Computed values

Q: What does PBEsol give for HfPtSi (P6$_3$mc)?
A: The lowest optical phonon at the zone centre (negative if imaginary) is 86.56 cm⁻¹, the resistivity from phonons at 300 K (in the basal plane) is 44.94 μΩ cm, the resistivity from phonons at 300 K (along c) is 100.2 μΩ cm, the electron-phonon coupling constant λ is 0.386 and the electrons' mean free path at 300 K is 13.58 nm.

Task: estimate the PBEsol result for NiPdAg2O4 (P2/m) (+1% biaxial strain in the (001) plane).
Answer: lowest optical phonon at the zone centre (negative if imaginary) 37.33 cm⁻¹